{"compound": "Cu1 Sb1 Yb1 (11-20) surface", "space_group": "P63mc", "system": "t_film = 8.9 Å", "method": "DFT-r2SCAN", "remark": "4f levels left out", "ionisation energy [eV]": 3.56}
{"compound": "Cu1 In1 Pd4 (110) surface", "space_group": "C2/m", "system": "t_film = 10.4 Å", "method": "DFT-PBEsol", "γ_surf [J/m^2]": 1.79}
{"compound": "Ca1 O4 Sr1 (010) surface", "space_group": "C2/m", "system": "t_film = 4.7 Å", "method": "DFT-PBEsol", "EA [eV]": 1.33}
{"compound": "Cr1 Ga1 Se3", "space_group": "P-1", "system": "Al_Ga center, 1 out of 6", "method": "DFT-HSE06", "theoretical largest energy gap near the Fermi level [eV]": 1.451, "theoretical gap between the highest occupied and lowest unoccupied levels [eV]": 1.451, "net spin magnetic moment per cell [μ_B]": 18, "highest spin moment of any atom [μ_B]": 3.150}